First-principles data

Calculations on SrCaIrGaO6 (Cm) (+1% uniaxial strain along [001]) with r2SCAN yield a distance from strontium to the furthest atom in its first coordination sphere of 2.572 Å and a strain averaged over the two transverse directions of -0.341 %.
With mBEEF, we obtain for PSb₂Sc₄Te (P4/mmm) an electronic DOS in a window of about ±0.2 eV centered on the Fermi energy of 0.267 states/eV per atom.
Calculations on MgSe₂V (C2/m) with LDA+U (remark: doubtful: differences from other cells or methods may come from unequal k-meshes, smearings or other settings) yield a maximum local spin moment of 2.555 μB.
With LDA, we obtain for Co₃YZr₂ (P4/mmm) (remark: doubtful: it includes the strain energy of another functional's geometry) a formation energy from the elements of -0.30 eV/atom.
Calculations on Hf2N2Se (P63/mmc) (+1.6% biaxial strain in the (0001) plane, other dimensions held) with PBEsol yield a hole effective mass (harmonic mean over directions) of 0.397 m0, an E(ε) − E(0) of 9.279 meV atom⁻¹ and a mean biaxial stress (tension positive) of 6.419 GPa.
Calculations on F₆Hg₂Sn (P-62m) with SevenNet-0 (machine-learned potential) yield a cell volume per atom of 17.0 Å³ per atom.
Calculations on PbIn2O4 (Fd-3m) with LDA yield an average electron effective mass of 1.20 m0.
Calculations on B₆ScV₂ (P6₃/mmc) with AM05 yield a formation energy from the elements of -0.84 eV/atom.
With r2SCAN, we obtain for Cd₂Hg₄S₃Se₃ (Cm) a formation energy from the elements of -0.39 eV/atom.
With r2SCAN, we obtain for Hf₂SSeTe₂ (Pmm2) (pressure: 2 GPa) a distance from selenium to the furthest atom in its first coordination sphere of 2.778 Å and a relative volume change of -4.636 %.
Calculations on Si7Ge2Sn5 (R3m) (at 3 GPa) with evGW0@r2SCAN yield a calculated bandgap energy of 0.59 eV.
With TPSS, we obtain for AgCdInMgS₄ (Cm) a cell volume per atom of 24.8 Å³ per atom.
With HSE06, we obtain for CdCsFeH₆Rb (P3m1) (lattice fixed to that of CsRbMgFeH₆) a calculated bandgap energy of 3.55 eV.
With PBEsol, we obtain for Al₆Co₆Ti (Immm) ((001)-plane biaxial strain: +2%) a length of lattice vector a of 4.960 Å, a b-axis lattice constant of 8.146 Å, a lattice constant c of 8.219 Å, a ρ of 5.633 g/cc, an average nearest-neighbor distance of 2.458 Å and a shortest bond length from Ti to its first coordination sphere of 2.683 Å.
Calculations on Br₆Cd₃HfSe₂ (P2₁/c) with PBEsol yield a formation energy from the elements of -1.04 eV/atom.
Calculations on B₆V₅ (Cmmm) with PBEsol yield a cell volume per atom of 8.5 Å³ per atom.
With r2SCAN, we obtain for CoPt (R-3m) (pressure: 9 GPa) a calculated bandgap energy of 0.00 eV. Measurements on CoPt (P4/mmm) at ambient pressure find a band gap of 0 eV (metallic, no gap).
Calculations on Pd₅Ti₃ (P4/mmm) (under uniaxial strain of +2.4% in the [100] direction, other dimensions fixed) with WC yield an electronic DOS in a window of about ±0.2 eV centered on the Fermi energy of 0.703 states/eV per atom.
With TM, we obtain for BaMnO₆Os (P312) (++− spin pattern) a maximum local spin moment of 2.686 μB.
Calculations on HfO₆SrTe (P312) with PBEsol yield a single-crystal elastic constant C33 of 94.19 GPa, a single-crystal elastic constant C44 of 38.88 GPa, a ν_VRH of 0.298, a longitudinal wave velocity of the polycrystalline aggregate of 4.991 km s⁻¹, a polycrystalline shear wave velocity of 2.679 km s⁻¹ and a θD from the mean sound velocity of 363.9 K.
With PBEsol, we obtain for ScHfTaO6 (P-31c) (-0.75% biaxial strain in the (0001) plane) a cell volume per atom of 11.9 Å³ per atom.
Calculations on AlLaO₆ScY (R3) (uniaxial strain ε = -1% along [11-20]) with PET-MAD-S 1.6+D3(BJ) (machine-learned potential) yield a cell volume per atom of 12.3 Å³ per atom.
With r2SCAN, we obtain for Al₂GaInSb₄ (P222) a calculated bandgap energy of 0.00 eV.
Calculations on Hf6WSi (Pm-3) with r2SCAN yield a length of lattice vector a of 5.415 Å, a ρ of 13.42 g/cc and an average nearest-neighbor distance of 2.774 Å.